We ran HSE06 ΔSCF on r2SCAN+rVV10 geometries on a surface Mg atom (bonded to 5 O, and to O of the adsorbate; 0.1 Å above the adsorbate-free surface's top heavy atom; one of 2 alike) beside reacted hexafluoroacetylacetone (enol) (split into C5HF6O2 (on Mg) and H (on O)) on bare MgO(100) (coverage 0.71 per nm²) (remark: its lab check passed, but had no case like this; other products may be lower) and found that its core-level Mg 2p3/2 binding-energy shift (relative to the substrate's own line) is 0.92 eV.